{"compound": "4H-SiC", "space_group": "P63mc", "system": "N migration by the interstitial mechanism, path: the lowest for long-range travel within one plane, charge -1", "method": "GGA-PBEsol", "remark": "a rival form or path lies close; not checked against measurements", "lowest eigenvalue of the saddle-point elastic dipole tensor relative to the orientation-averaged ground state (positive for lattice expansion) [eV]": -10.5, "intermediate principal value of the saddle-point elastic dipole tensor relative to the orientation-averaged ground state (positive = expansive) [eV]": 3.2, "largest principal value of the saddle-point elastic dipole tensor relative to the orientationally averaged ground-state dipole tensor (positive for lattice expansion) [eV]": 12.5}
{"compound": "β-Ga2O3", "space_group": "C2/m", "system": "v_O-mediated C_O diffusion, path: the lowest for long-range travel along one line, charge 0", "method": "GGA-PBEsol", "remark": "a rival form or path lies close; not checked against measurements", "lowest eigenvalue of the saddle-point elastic dipole tensor relative to the orientation-averaged ground state (positive for lattice expansion) [eV]": -24.9, "intermediate principal value of the saddle-point elastic dipole tensor relative to the orientation-averaged ground state (positive = expansive) [eV]": -3.6, "largest principal value of the saddle-point elastic dipole tensor relative to the orientationally averaged ground-state dipole tensor (positive for lattice expansion) [eV]": 8.6}
{"compound": "InGaZnO4", "space_group": "P2/m", "system": "Ag migration by the interstitial mechanism, with its cations ordered, path: the lowest for long-range travel along one line, charge +1", "method": "GGA-PBEsol", "remark": "a rival form or path lies close; not checked against measurements", "lowest eigenvalue of the saddle-point elastic dipole tensor relative to the orientation-averaged ground state (positive for lattice expansion) [eV]": -9.4, "intermediate principal value of the saddle-point elastic dipole tensor relative to the orientation-averaged ground state (positive = expansive) [eV]": -3.0, "largest principal value of the saddle-point elastic dipole tensor relative to the orientationally averaged ground-state dipole tensor (positive for lattice expansion) [eV]": 3.2}
{"compound": "C54 TiSi2", "system": "v_Ti-mediated Ag_Ti diffusion, path: the lowest for long-range travel along one line", "method": "GGA-PBEsol", "remark": "a rival form or path lies close; not checked against measurements", "lowest eigenvalue of the saddle-point elastic dipole tensor relative to the orientation-averaged ground state (positive for lattice expansion) [eV]": -1.1, "intermediate principal value of the saddle-point elastic dipole tensor relative to the orientation-averaged ground state (positive = expansive) [eV]": 5.7, "largest principal value of the saddle-point elastic dipole tensor relative to the orientationally averaged ground-state dipole tensor (positive for lattice expansion) [eV]": 18.4}
{"compound": "β-Si3N4", "space_group": "P63/m", "system": "Sb interstitial migration, path: the lowest for long-range travel along one line, charge +1", "method": "r²SCAN", "remark": "not checked against measurements", "lowest eigenvalue of the saddle-point elastic dipole tensor relative to the orientation-averaged ground state (positive for lattice expansion) [eV]": -1.2, "intermediate principal value of the saddle-point elastic dipole tensor relative to the orientation-averaged ground state (positive = expansive) [eV]": 0.4, "largest principal value of the saddle-point elastic dipole tensor relative to the orientationally averaged ground-state dipole tensor (positive for lattice expansion) [eV]": 0.4}
{"compound": "α-quartz SiO2", "system": "Fe interstitial migration, path: the lowest for long-range travel along one line, charge +2", "method": "DD-r²SCAN", "remark": "the supercell may bias an open shell's anisotropy; not checked against measurements", "lowest eigenvalue of the saddle-point elastic dipole tensor relative to the orientation-averaged ground state (positive for lattice expansion) [eV]": -2.8, "intermediate principal value of the saddle-point elastic dipole tensor relative to the orientation-averaged ground state (positive = expansive) [eV]": 0.9, "largest principal value of the saddle-point elastic dipole tensor relative to the orientationally averaged ground-state dipole tensor (positive for lattice expansion) [eV]": 1.9}
{"compound": "HfZrO4", "space_group": "Pc", "system": "In migration by the interstitial mechanism, an ordered alloy, path: the lowest for long-range travel along one line, charge +3", "method": "HSE", "remark": "depends on the cell's size; a rival form or path lies close; not checked against measurements", "lowest eigenvalue of the saddle-point elastic dipole tensor relative to the orientation-averaged ground state (positive for lattice expansion) [eV]": -14.3, "intermediate principal value of the saddle-point elastic dipole tensor relative to the orientation-averaged ground state (positive = expansive) [eV]": -0.6, "largest principal value of the saddle-point elastic dipole tensor relative to the orientationally averaged ground-state dipole tensor (positive for lattice expansion) [eV]": 13.4}
{"compound": "cubic diamond (C)", "system": "Mg interstitial migration, path: the lowest for long-range travel, charge +2", "method": "GGA-PBEsol", "remark": "the same calculation in r2SCAN missed its lab check", "lowest eigenvalue of the saddle-point elastic dipole tensor relative to the orientation-averaged ground state (positive for lattice expansion) [eV]": -23.5, "intermediate principal value of the saddle-point elastic dipole tensor relative to the orientation-averaged ground state (positive = expansive) [eV]": 17.3, "largest principal value of the saddle-point elastic dipole tensor relative to the orientationally averaged ground-state dipole tensor (positive for lattice expansion) [eV]": 17.3}
{"compound": "fcc Ir", "space_group": "Fm-3m", "system": "Co migration by the vacancy mechanism, path: the lowest for long-range travel, on Ir's site, paired with a vacancy of Ir", "method": "r²SCAN", "remark": "the same calculation in PBEsol missed its lab check", "lowest eigenvalue of the saddle-point elastic dipole tensor relative to the orientation-averaged ground state (positive for lattice expansion) [eV]": -1.3, "intermediate principal value of the saddle-point elastic dipole tensor relative to the orientation-averaged ground state (positive = expansive) [eV]": 3.7, "largest principal value of the saddle-point elastic dipole tensor relative to the orientationally averaged ground-state dipole tensor (positive for lattice expansion) [eV]": 14.7}
{"compound": "rutile GeO2", "system": "H interstitial migration, path: the lowest for long-range travel along one line, charge +1", "method": "GGA-PBEsol", "remark": "not checked against measurements", "lowest eigenvalue of the saddle-point elastic dipole tensor relative to the orientation-averaged ground state (positive for lattice expansion) [eV]": -3.3, "intermediate principal value of the saddle-point elastic dipole tensor relative to the orientation-averaged ground state (positive = expansive) [eV]": -0.5, "largest principal value of the saddle-point elastic dipole tensor relative to the orientationally averaged ground-state dipole tensor (positive for lattice expansion) [eV]": 2.7}
{"compound": "Rh", "space_group": "Fm-3m", "system": "Sn migration by the vacancy mechanism, path: the lowest for long-range travel, on Rh's site, paired with a vacancy of Rh", "method": "RPBE", "remark": "the same calculation in PBEsol missed its lab check", "lowest eigenvalue of the saddle-point elastic dipole tensor relative to the orientation-averaged ground state (positive for lattice expansion) [eV]": -1.1, "intermediate principal value of the saddle-point elastic dipole tensor relative to the orientation-averaged ground state (positive = expansive) [eV]": 2.6, "largest principal value of the saddle-point elastic dipole tensor relative to the orientationally averaged ground-state dipole tensor (positive for lattice expansion) [eV]": 12.9}
{"compound": "zincblende InP", "system": "v_In-mediated Al_In diffusion, path: the lowest for long-range travel, charge -3", "method": "r²SCAN", "remark": "this method missed its lab check", "lowest eigenvalue of the saddle-point elastic dipole tensor relative to the orientation-averaged ground state (positive for lattice expansion) [eV]": -5.0, "intermediate principal value of the saddle-point elastic dipole tensor relative to the orientation-averaged ground state (positive = expansive) [eV]": -3.2, "largest principal value of the saddle-point elastic dipole tensor relative to the orientationally averaged ground-state dipole tensor (positive for lattice expansion) [eV]": 3.8}
{"compound": "zincblende AlAs", "system": "N interstitial migration, path: the lowest for long-range travel, charge -1", "method": "HSE", "remark": "not checked against measurements", "lowest eigenvalue of the saddle-point elastic dipole tensor relative to the orientation-averaged ground state (positive for lattice expansion) [eV]": -6.8, "intermediate principal value of the saddle-point elastic dipole tensor relative to the orientation-averaged ground state (positive = expansive) [eV]": -1.8, "largest principal value of the saddle-point elastic dipole tensor relative to the orientationally averaged ground-state dipole tensor (positive for lattice expansion) [eV]": 3.7}
{"compound": "m-HfO2", "system": "Co interstitial migration, path: the lowest for long-range travel along one line, charge +2", "method": "r²SCAN", "remark": "a change of spin could lower the barrier; a rival form or path lies close; the supercell may bias an open shell's anisotropy; not checked against measurements", "lowest eigenvalue of the saddle-point elastic dipole tensor relative to the orientation-averaged ground state (positive for lattice expansion) [eV]": 0.8, "intermediate principal value of the saddle-point elastic dipole tensor relative to the orientation-averaged ground state (positive = expansive) [eV]": 8.6, "largest principal value of the saddle-point elastic dipole tensor relative to the orientationally averaged ground-state dipole tensor (positive for lattice expansion) [eV]": 17.6}
{"compound": "W", "space_group": "Im-3m", "system": "Co migration by the vacancy mechanism, path: the lowest for long-range travel, on W's site, paired with a vacancy of W", "method": "r²SCAN", "remark": "the same calculation in PBEsol missed its lab check", "lowest eigenvalue of the saddle-point elastic dipole tensor relative to the orientation-averaged ground state (positive for lattice expansion) [eV]": -5.9, "intermediate principal value of the saddle-point elastic dipole tensor relative to the orientation-averaged ground state (positive = expansive) [eV]": 2.6, "largest principal value of the saddle-point elastic dipole tensor relative to the orientationally averaged ground-state dipole tensor (positive for lattice expansion) [eV]": 3.1}
{"compound": "anatase (TiO2)", "system": "Zr interstitial migration, path: the lowest for long-range travel, charge +4", "method": "GGA-PBEsol", "remark": "not checked against measurements", "lowest eigenvalue of the saddle-point elastic dipole tensor relative to the orientation-averaged ground state (positive for lattice expansion) [eV]": -14.2, "intermediate principal value of the saddle-point elastic dipole tensor relative to the orientation-averaged ground state (positive = expansive) [eV]": -2.5, "largest principal value of the saddle-point elastic dipole tensor relative to the orientationally averaged ground-state dipole tensor (positive for lattice expansion) [eV]": 6.0}
{"compound": "periclase (MgO)", "system": "v_Mg-mediated Sn_Mg diffusion, path: the lowest for long-range travel, charge 0", "method": "GGA-PBEsol", "remark": "not checked against measurements", "lowest eigenvalue of the saddle-point elastic dipole tensor relative to the orientation-averaged ground state (positive for lattice expansion) [eV]": -5.1, "intermediate principal value of the saddle-point elastic dipole tensor relative to the orientation-averaged ground state (positive = expansive) [eV]": -5.0, "largest principal value of the saddle-point elastic dipole tensor relative to the orientationally averaged ground-state dipole tensor (positive for lattice expansion) [eV]": 16.1}
{"compound": "body-centered cubic Mo", "system": "v_Mo-mediated W_Mo diffusion, path: the lowest for long-range travel", "method": "RPBE", "remark": "a rival form or path lies close; the same calculation in PBEsol missed its lab check", "lowest eigenvalue of the saddle-point elastic dipole tensor relative to the orientation-averaged ground state (positive for lattice expansion) [eV]": -3.8, "intermediate principal value of the saddle-point elastic dipole tensor relative to the orientation-averaged ground state (positive = expansive) [eV]": 2.2, "largest principal value of the saddle-point elastic dipole tensor relative to the orientationally averaged ground-state dipole tensor (positive for lattice expansion) [eV]": 2.2}
{"compound": "fluorite-type CoSi2", "space_group": "Fm-3m", "system": "Ag migration by the vacancy mechanism, path: the lowest for long-range travel, on Co's site, paired with a vacancy of Co", "method": "RPBE", "remark": "not checked against measurements", "lowest eigenvalue of the saddle-point elastic dipole tensor relative to the orientation-averaged ground state (positive for lattice expansion) [eV]": 2.8, "intermediate principal value of the saddle-point elastic dipole tensor relative to the orientation-averaged ground state (positive = expansive) [eV]": 5.1, "largest principal value of the saddle-point elastic dipole tensor relative to the orientationally averaged ground-state dipole tensor (positive for lattice expansion) [eV]": 8.6}
{"compound": "fcc Al", "system": "v_Al-mediated Zn_Al diffusion, path: the lowest for long-range travel", "method": "r²SCAN", "remark": "a rival form or path lies close; the same calculation in PBEsol missed its lab check", "lowest eigenvalue of the saddle-point elastic dipole tensor relative to the orientation-averaged ground state (positive for lattice expansion) [eV]": 0.3, "intermediate principal value of the saddle-point elastic dipole tensor relative to the orientation-averaged ground state (positive = expansive) [eV]": 0.3, "largest principal value of the saddle-point elastic dipole tensor relative to the orientationally averaged ground-state dipole tensor (positive for lattice expansion) [eV]": 5.1}
{"compound": "θ-TaN", "system": "v_Ta-mediated Mg_Ta diffusion, path: the lowest for long-range travel within one plane", "method": "GGA-PBEsol", "remark": "not checked against measurements", "lowest eigenvalue of the saddle-point elastic dipole tensor relative to the orientation-averaged ground state (positive for lattice expansion) [eV]": -3.1, "intermediate principal value of the saddle-point elastic dipole tensor relative to the orientation-averaged ground state (positive = expansive) [eV]": -2.8, "largest principal value of the saddle-point elastic dipole tensor relative to the orientationally averaged ground-state dipole tensor (positive for lattice expansion) [eV]": 6.0}
{"compound": "cubic BAs", "system": "P interstitial migration, path: the lowest for long-range travel, charge -1", "method": "HSE", "remark": "not checked against measurements", "lowest eigenvalue of the saddle-point elastic dipole tensor relative to the orientation-averaged ground state (positive for lattice expansion) [eV]": -11.9, "intermediate principal value of the saddle-point elastic dipole tensor relative to the orientation-averaged ground state (positive = expansive) [eV]": 0.8, "largest principal value of the saddle-point elastic dipole tensor relative to the orientationally averaged ground-state dipole tensor (positive for lattice expansion) [eV]": 15.4}
{"compound": "zinc-blende GaAs", "space_group": "F-43m", "system": "Sn migration by the vacancy mechanism, path: the lowest for long-range travel, on Ga's site, paired with a vacancy of Ga, charge -2", "method": "r²SCAN", "remark": "a rival form or path lies close; this method missed its lab check", "lowest eigenvalue of the saddle-point elastic dipole tensor relative to the orientation-averaged ground state (positive for lattice expansion) [eV]": -2.9, "intermediate principal value of the saddle-point elastic dipole tensor relative to the orientation-averaged ground state (positive = expansive) [eV]": 0.2, "largest principal value of the saddle-point elastic dipole tensor relative to the orientationally averaged ground-state dipole tensor (positive for lattice expansion) [eV]": 5.7}
{"compound": "wurtzite GaN", "space_group": "P63mc", "system": "Mg interstitial migration, path: the lowest for long-range travel, charge +2", "method": "r²SCAN", "remark": "a rival form or path lies close; not checked against measurements", "lowest eigenvalue of the saddle-point elastic dipole tensor relative to the orientation-averaged ground state (positive for lattice expansion) [eV]": 1.3, "intermediate principal value of the saddle-point elastic dipole tensor relative to the orientation-averaged ground state (positive = expansive) [eV]": 9.0, "largest principal value of the saddle-point elastic dipole tensor relative to the orientationally averaged ground-state dipole tensor (positive for lattice expansion) [eV]": 9.0}
{"compound": "monoclinic ZrO2", "space_group": "P21/c", "system": "Mg interstitial migration, path: the lowest for long-range travel, charge +2", "method": "r²SCAN", "remark": "a rival form or path lies close; not checked against measurements", "lowest eigenvalue of the saddle-point elastic dipole tensor relative to the orientation-averaged ground state (positive for lattice expansion) [eV]": 1.7, "intermediate principal value of the saddle-point elastic dipole tensor relative to the orientation-averaged ground state (positive = expansive) [eV]": 9.7, "largest principal value of the saddle-point elastic dipole tensor relative to the orientationally averaged ground-state dipole tensor (positive for lattice expansion) [eV]": 20.9}
{"compound": "diamond-cubic Ge", "system": "B interstitial migration, path: the lowest for long-range travel, charge +1", "method": "HSE", "remark": "a rival form or path lies close; the same calculation in r2SCAN missed its lab check", "lowest eigenvalue of the saddle-point elastic dipole tensor relative to the orientation-averaged ground state (positive for lattice expansion) [eV]": -2.0, "intermediate principal value of the saddle-point elastic dipole tensor relative to the orientation-averaged ground state (positive = expansive) [eV]": -2.0, "largest principal value of the saddle-point elastic dipole tensor relative to the orientationally averaged ground-state dipole tensor (positive for lattice expansion) [eV]": 2.5}
{"compound": "BN", "space_group": "F-43m", "system": "Ga migration by the vacancy mechanism, path: the lowest for long-range travel, on B's site, paired with a vacancy of B, charge -3", "method": "r²SCAN", "remark": "not checked against measurements", "lowest eigenvalue of the saddle-point elastic dipole tensor relative to the orientation-averaged ground state (positive for lattice expansion) [eV]": -8.2, "intermediate principal value of the saddle-point elastic dipole tensor relative to the orientation-averaged ground state (positive = expansive) [eV]": -4.0, "largest principal value of the saddle-point elastic dipole tensor relative to the orientationally averaged ground-state dipole tensor (positive for lattice expansion) [eV]": 14.5}
{"compound": "diamond cubic Si", "system": "As interstitial migration, path: the lowest for long-range travel, charge -1", "method": "DD-r²SCAN", "remark": "the same calculation in r2SCAN missed its lab check", "lowest eigenvalue of the saddle-point elastic dipole tensor relative to the orientation-averaged ground state (positive for lattice expansion) [eV]": -7.0, "intermediate principal value of the saddle-point elastic dipole tensor relative to the orientation-averaged ground state (positive = expansive) [eV]": -3.6, "largest principal value of the saddle-point elastic dipole tensor relative to the orientationally averaged ground-state dipole tensor (positive for lattice expansion) [eV]": 13.0}
{"compound": "hcp Ru", "space_group": "P63/mmc", "system": "V migration by the vacancy mechanism, path: the lowest for long-range travel, on Ru's site, paired with a vacancy of Ru", "method": "r²SCAN", "remark": "a rival form or path lies close; the same calculation in PBEsol missed its lab check", "lowest eigenvalue of the saddle-point elastic dipole tensor relative to the orientation-averaged ground state (positive for lattice expansion) [eV]": 0.5, "intermediate principal value of the saddle-point elastic dipole tensor relative to the orientation-averaged ground state (positive = expansive) [eV]": 1.6, "largest principal value of the saddle-point elastic dipole tensor relative to the orientationally averaged ground-state dipole tensor (positive for lattice expansion) [eV]": 11.3}
{"compound": "zincblende SiGe", "space_group": "F-43m", "system": "Ag interstitial migration, an ordered alloy, path: the lowest for long-range travel, charge +1", "method": "HSE", "remark": "not checked against measurements", "lowest eigenvalue of the saddle-point elastic dipole tensor relative to the orientation-averaged ground state (positive for lattice expansion) [eV]": -1.7, "intermediate principal value of the saddle-point elastic dipole tensor relative to the orientation-averaged ground state (positive = expansive) [eV]": 3.4, "largest principal value of the saddle-point elastic dipole tensor relative to the orientationally averaged ground-state dipole tensor (positive for lattice expansion) [eV]": 3.4}
{"compound": "theta-Al2O3", "system": "W interstitial migration, path: the lowest for long-range travel along one line, charge +2", "method": "HSE", "remark": "a rival form or path lies close; the supercell may bias an open shell's anisotropy; not checked against measurements", "lowest eigenvalue of the saddle-point elastic dipole tensor relative to the orientation-averaged ground state (positive for lattice expansion) [eV]": -12.1, "intermediate principal value of the saddle-point elastic dipole tensor relative to the orientation-averaged ground state (positive = expansive) [eV]": -9.2, "largest principal value of the saddle-point elastic dipole tensor relative to the orientationally averaged ground-state dipole tensor (positive for lattice expansion) [eV]": 9.2}
{"compound": "rocksalt TiN", "space_group": "Fm-3m", "system": "B interstitial migration, path: the lowest for long-range travel", "method": "GGA-PBEsol", "remark": "a rival form or path lies close; not checked against measurements", "lowest eigenvalue of the saddle-point elastic dipole tensor relative to the orientation-averaged ground state (positive for lattice expansion) [eV]": -3.7, "intermediate principal value of the saddle-point elastic dipole tensor relative to the orientation-averaged ground state (positive = expansive) [eV]": -1.9, "largest principal value of the saddle-point elastic dipole tensor relative to the orientationally averaged ground-state dipole tensor (positive for lattice expansion) [eV]": 16.5}